| crystal | space group | theory | remark | energy relative to the composition-weighted average of Ca₂HfBiO₆ and Sr₂HfBiO₆ in their C2/m forms [meV per atom] |
|---|---|---|---|---|
| SrCaHfBiO6 | Cm | optPBE-vdW | doubtful: it includes the strain energy of another functional's geometry | 3.807 |